First-principles data

When Mo on Al's site in α-AlF3 (space group R-3c) is calculated with DD-RSH-CAM, the nearest-neighbour Mo–F distance, charge state 0 is 1.98 Å, the Δr(Mo) from the lattice site, q = 0 is 0.01 Å, the nearest-neighbour Mo–F distance, charge state -1 is 2.06 Å and the Δr(Mo) from the lattice site, q = -1 is 0.01 Å.
When Mo replacing Ca in CaF2 (calcium fluoride) (space group Fm-3m, #225) is calculated with HSE06 (remark: this charge state isn't settled), the nearest-neighbour Mo–F distance, charge state +4 is 1.88 Å, the Δr(Mo) from the lattice site, q = +4 is 0.03 Å, the nearest-neighbour Mo–F distance, charge state +3 is 1.97 Å, the Δr(Mo) from the lattice site, q = +3 is 0.02 Å, the nearest-neighbour Mo–F distance, charge state +2 is 2.07 Å and the Δr(Mo) from the lattice site, q = +2 is 0.00 Å.